Computed values

Rb-K-Ga compound RbKGa3 [I4/mmm] | DFT (r2SCAN) | dNN(Ga–Ga): 2.53 Å | dNN(K–K): 3.24 Å | shortest Rb–Ga distance: 3.53 Å